Computed values

Q: What does r²SCAN+U give for Sr2HfMoO6 (space group P21/c)?
A: The second-order elastic constant C46 is 1.5 GPa.

Q: What does r²SCAN+rVV10 give for C16H13N3 (space group P-1)?
A: The second-order elastic constant C45 is -0.9 GPa, the second-order elastic constant C46 is -1.5 GPa and the second-order elastic constant C56 is 1.0 GPa.

Q: What does r²SCAN+rVV10 give for PbO (space group I4/m, No. 87)?
A: The second-order elastic constant C11 is 31.0 GPa, the second-order elastic constant C12 is 14.2 GPa, the second-order elastic constant C13 is 7.3 GPa, the second-order elastic constant C33 is 84.2 GPa, the second-order elastic constant C44 is 1.3 GPa and the second-order elastic constant C66 is 17.6 GPa.

Task: estimate the r2SCAN result for Sc7BCl12 (space group R3, No. 146).
Answer: second-order elastic constant C15 -1.7 GPa

Q: What does r2SCAN give for Mg2HfSnN4 (space group P2/m)?
A: The second-order elastic constant C11 is 398 GPa, the second-order elastic constant C12 is 102 GPa, the second-order elastic constant C13 is 67.9 GPa, the second-order elastic constant C22 is 444 GPa, the second-order elastic constant C23 is 58.3 GPa and the second-order elastic constant C33 is 375 GPa.

Q: What does r²SCAN+U give for Ca2NiTe4O10Cl2 (space group P-1, No. 2)?
A: The second-order elastic constant C44 is 15.7 GPa, the second-order elastic constant C55 is 33.3 GPa, the second-order elastic constant C66 is 33.1 GPa, the second-order elastic constant C14 is 0.9 GPa, the second-order elastic constant C15 is 14.8 GPa and the second-order elastic constant C16 is 8.0 GPa.

Q: What does r2SCAN give for ScMnNi (space group Imma)?
A: The second-order elastic constant C11 is 193 GPa, the second-order elastic constant C12 is 35.2 GPa, the second-order elastic constant C13 is 91.2 GPa, the second-order elastic constant C22 is 230 GPa, the second-order elastic constant C23 is 72.2 GPa and the second-order elastic constant C33 is 177 GPa.

Task: estimate the r2SCAN result for atacamite-type Cd2(OH)3Cl.
Answer: second-order elastic constant C11 57.2 GPa, second-order elastic constant C12 19.5 GPa, second-order elastic constant C13 27.2 GPa, second-order elastic constant C22 55.8 GPa, second-order elastic constant C23 33.6 GPa and second-order elastic constant C33 53.0 GPa

Task: estimate the r²SCAN+U result for MnVO(PO4) (space group P-1, No. 2).
Answer: second-order elastic constant C45 9.3 GPa, second-order elastic constant C46 -3.1 GPa and second-order elastic constant C56 9.1 GPa

Task: estimate the r²SCAN+rVV10 result for C8H34Al2N6O16P4 (space group P-1, No. 2).
Answer: second-order elastic constant C45 -0.9 GPa, second-order elastic constant C46 -3.0 GPa and second-order elastic constant C56 0.2 GPa

Task: estimate the r2SCAN result for LaW2B6 (space group Immm, No. 71).
Answer: second-order elastic constant C11 438 GPa, second-order elastic constant C12 174 GPa, second-order elastic constant C13 87.7 GPa, second-order elastic constant C22 414 GPa, second-order elastic constant C23 179 GPa and second-order elastic constant C33 519 GPa

Task: estimate the r2SCAN result for Ti2Al3 (space group P4/m, No. 83).
Answer: second-order elastic constant C16 -6.3 GPa

Task: estimate the r²SCAN+rVV10 result for C9H8MnO8 (space group P-1, No. 2).
Answer: second-order elastic constant C44 29.8 GPa, second-order elastic constant C55 8.8 GPa, second-order elastic constant C66 13.4 GPa, second-order elastic constant C14 4.6 GPa, second-order elastic constant C15 0.3 GPa and second-order elastic constant C16 0.5 GPa

Q: What does r²SCAN+rVV10 give for P4S3 (space group Pnma, No. 62)?
A: The second-order elastic constant C44 is 3.5 GPa, the second-order elastic constant C55 is 10.3 GPa and the second-order elastic constant C66 is 4.9 GPa.

Task: estimate the r2SCAN result for CoNi (space group R-3m).
Answer: second-order elastic constant C11 417 GPa, second-order elastic constant C12 160 GPa, second-order elastic constant C13 110 GPa, second-order elastic constant C33 425 GPa, second-order elastic constant C44 72.9 GPa and second-order elastic constant C14 -40.4 GPa

Task: estimate the r2SCAN result for CaMg3GeN4 (space group I41/a, No. 88).
Answer: second-order elastic constant C11 198 GPa, second-order elastic constant C12 91.4 GPa, second-order elastic constant C13 67.2 GPa, second-order elastic constant C33 196 GPa, second-order elastic constant C44 54.0 GPa and second-order elastic constant C66 93.3 GPa

Q: What does r²SCAN+rVV10 give for C12H10ClIN2 (space group P-1, No. 2)?
A: The second-order elastic constant C45 is 0.1 GPa, the second-order elastic constant C46 is 0.5 GPa and the second-order elastic constant C56 is 0.2 GPa.

Task: estimate the r²SCAN+rVV10 result for TeSe2 (space group P1, No. 1).
Answer: second-order elastic constant C24 0.5 GPa, second-order elastic constant C25 -1.2 GPa, second-order elastic constant C26 1.5 GPa, second-order elastic constant C34 7.9 GPa, second-order elastic constant C35 -0.1 GPa and second-order elastic constant C36 0.4 GPa

Task: estimate the r2SCAN result for LaCu4Au (space group F-43m).
Answer: second-order elastic constant C11 158 GPa, second-order elastic constant C12 92.8 GPa and second-order elastic constant C44 29.3 GPa

Task: estimate the r2SCAN result for Sc4InS2 (space group Cmcm, No. 63).
Answer: second-order elastic constant C44 38.4 GPa, second-order elastic constant C55 54.8 GPa and second-order elastic constant C66 81.8 GPa

Q: What does r2SCAN give for Y4AuPSe2 (space group P2/m, No. 10)?
A: The second-order elastic constant C44 is 50.5 GPa, the second-order elastic constant C55 is 50.0 GPa, the second-order elastic constant C66 is 40.4 GPa, the second-order elastic constant C15 is -17.1 GPa, the second-order elastic constant C25 is 19.8 GPa and the second-order elastic constant C35 is 0.9 GPa.

Task: estimate the r2SCAN result for La3Zn2Ge4 (space group C2/m, No. 12).
Answer: second-order elastic constant C46 -1.4 GPa

Task: estimate the r2SCAN result for Sr3N2 (space group Ia-3, No. 206).
Answer: second-order elastic constant C11 89.2 GPa, second-order elastic constant C12 37.6 GPa and second-order elastic constant C44 22.4 GPa

Q: What does r2SCAN give for La2IrGa3 (space group Cm, No. 8)?
A: The second-order elastic constant C44 is 39.1 GPa, the second-order elastic constant C55 is 27.8 GPa, the second-order elastic constant C66 is 23.5 GPa, the second-order elastic constant C15 is -8.2 GPa, the second-order elastic constant C25 is 15.8 GPa and the second-order elastic constant C35 is -3.7 GPa.